First-principles data

At the r2SCAN+rVV10 level, tungsten dichloride dioxide (WO$_2$Cl$_2$) (#9) shows a bulk modulus of 33 GPa.